amorphous In-Ga-Zn-O (In:Ga:Zn = 1:1:2), O atom (bonded to 1 In, 1 Ga and 1 Zn; to 1 In, 1 Ga and 2 Zn without the defect; 2.44 Å from the defect) at an O vacancy holding one H (charge +1; as H on metal; the missing O was bonded to 1 In and 2 Zn; nearest metals Zn at 1.9 Å, Zn at 1.9 Å, In at 2.8 Å, Ga at 3.2 Å and Ga at 3.4 Å); LAK on r2SCAN geometries (remark: such values missed their lab check; a learned potential made the glass); oxygen-17 quadrupolar coupling C_Q 4.34 MHz
ordered Hf₀.₅Zr₀.₅O₂ (Pc), complex formed by a N dopant on an O site and a W dopant on a Hf site, polar orthorhombic phase, Hf and Zr in alternate (001) planes, charge -1, spin 1, on the O site with 2 Hf and 2 Zr at a mean 2.19 Å, about C1 symmetry, nucleus: W with 1 N at 2.05 Å and 6 O at 2.06 to 2.30 Å, part of the defect and with the most spin; PBEsol on HSE06 geometries; net unpaired spin inside the atomic Voronoi polyhedron 1.326 electrons
amorphous Al3O3N, one triplet O2 molecule, at one cell's bottleneck, centred 1.4 Å from the nearest atom of the undisturbed glass, closest contact O to Al 2.03 Å; rev-vdW-DF2 on r2SCAN+rVV10 geometries (remark: not checked against measurements; a learned potential made the glass; bonds of the glass change; the search can miss sites where the gas takes an electron or reacts; for the intact gas, which may also react with the glass; the gas reacts beyond the saddle; the gas is partly an ion, which semilocal DFT favours; some of the gas's spin passes to the glass; another electronic state may be lower); percolation barrier for diffusion through the glass, measured from the deepest site 2.92 eV
wurtzite aluminium nitride, Ru dopant on an Al site, charge 0, spin 1/2, about C1 symmetry, nucleus: Al with 4 N at 1.86 to 1.89 Å, 3.21 Å from the atom with the most spin; r2SCAN on HSE06 geometries; ²⁷Al nuclear quadrupole coupling constant (NQCC) -2.06 MHz; net unpaired spin inside the atomic Voronoi polyhedron 0.015 electrons
gaseous ZrF(NMe2)2, name: bis(dimethylamido)fluorozirconium; binary-encounter-Bethe (BEB) theory on G0W0 levels//ωB97X-D3(BJ) (remark: not checked against measurements); total electron impact ionisation cross-section at 50 eV 22.4 Å²; total electron impact ionisation cross-section at 70 eV 23.7 Å²; total electron impact ionisation cross-section at 100 eV 23.2 Å²; total electron impact ionisation cross-section at 200 eV 18.5 Å²; total electron impact ionisation cross-section at 500 eV 11.0 Å²; total electron impact ionisation cross-section at 1000 eV 6.67 Å²
isolated B atom on free-standing pristine single-layer 1H-WSe₂, at the transition state for passing through; r2SCAN+rVV10 (remark: bonds of the sheet break open; the top is no saddle, but the path's highest minimum); distance from the midplane of the sheet 1.88 Å; q_Bader(B) 0.53 e; magnetic moment in the PAW sphere of B 0.01 Bohr magnetons; distance d(B–Se) from the guest B to the sheet's closest Se 1.96 Å; distance d(B–W) from the guest B to the sheet's closest W 2.12 Å; maximum displacement magnitude u_max among sheet atoms 0.40 Å
MgO (Fm-3m), Hf on Mg's site, charge +1, spin 1/2, about D4h symmetry, nucleus: Mg with 6 O at 2.08 to 2.14 Å, 3.02 Å from the atom with the most spin, mean of 4 alike; PBEsol on HSE06 geometries (remark: not a gapped ground state in this method; the isotropic part lacks core polarization); ²⁵Mg isotropic hyperfine coupling constant -2.63 MHz; axial component b of the ²⁵Mg hyperfine tensor (A_∥ = A_iso + 2b) -0.15 MHz
beta-gallium sesquioxide (C2/m), complex formed by a Zn dopant on a Ga site and a Zr dopant on a Ga site, charge +1, spin 1/2, on the Ga site with 4 O at a mean 1.84 Å and the Ga site with 6 O at a mean 2.00 Å, about C1 symmetry; PBEsol on HSE06 geometries; N↑ − N↓ summed over all Ga atoms -0.02 electrons; N↑ − N↓ summed over all O atoms 1.00 electrons; N↑ − N↓ summed over all Zn atoms 0.01 electrons; N↑ − N↓ summed over all Zr atoms 0.00 electrons